compound, symmetry, case, functional, remark, result
hexagonal CrLiRbO₄, P6₃, "point defect Pt_{Li}, site fraction 1/6", r²SCAN, -, net spin magnetization integrated over the cell 1 Bohr magnetons; maximum spin magnetic moment on a single atom 0.815 Bohr magnetons
tetragonal GaCo₄Mn₃ (100), I4/mmm, t_film = 6.0 Å, HSEsol, -, electron work function 4.38 eV
BaSrSI2, P1, -, TM, doubtful: it includes the strain energy of another functional's geometry, energy relative to the composition-weighted average of Sr₂SI₂ and Ba₂SI₂ in their R3̄m forms 5.998 meV per atom
Ni₂MgSi₂, -, "(100)-oriented film, film thickness ~11 Å, plane indexed on the ordered lattice, Sc replacing the outermost Mg atoms", PBEsol+DMFT, -, maximum PM-phase persistent d-shell moment 0.041 Bohr magnetons; largest instantaneous d-shell moment m_inst 0.962 Bohr magnetons; quasiparticle mass enhancement 1/Z 1.101
cubic FeNaFr₂Cl₆, Fm3̄m, "neutral point defect Va_{Cl}, 30 atoms/cell", r²SCAN, -, maximum change in position of a host atom 0.303 Å
monoclinic AgSrO₂, C2/m, -, SCAN, -, theoretical largest gap near EF 0.829 eV; theoretical E_gap (HOMO-LUMO) 0.829 eV
trigonal PtFe₈Ti₃, P3m1, "neutral point defect Va_{Ti} (next to 12 Fe, 3 Pt and 1 Ti), 36-atom supercell, referenced to the pure elements", r²SCAN, doubtful, formation energy E_f 3.55 eV
tetragonal Ga₃Cu₂Fe, P4/mmm, -, GGA-PBEsol, -, electronic DOS in a window of about ±0.4 eV centered on the Fermi energy 0.389 states/eV per atom
Ruddlesden–Popper Cr₃Sr₄O₁₀, -, "point defect N_{O} (site 2 of 4), 5% N substitution", r²SCAN, not the ground state; doubtful, spin polarisation near the Fermi level 99.92 %; net spin magnetization integrated over the cell 11 Bohr magnetons
monoclinic CaSrBa₄O₆, C2/m, -, MACE-MPA-0 (machine-learned potential), -, average volume per atom 19.8 Å3/atom
ZnPbSe2, P4/mmm, -, optB88-vdW, -, reflectance (589 nm) 56.52 %; optical constant k at λ = 589 nm 3.413; refractive index at 193 nm 1.096; optical constant k at λ = 193 nm 1.651
cubic Ru₆Ti₂B, Fm3̄m, -, HSE, doubtful: it includes the strain energy of another functional's geometry, heat of formation -0.41 eV per atom